Calculated properties

[HSE06] an As vacancy near the interface of Al2O3 on In-terminated InAs(001), 5.1 Å into the InAs from interface 1, the upper cation-terminated (001) face of InAs against Al2O3, at a site bonded to 4 In (remark: one site in one model; this method missed its lab check): A_iso(115In) of the atom with the highest spin population, q = -2 = 2801.9 MHz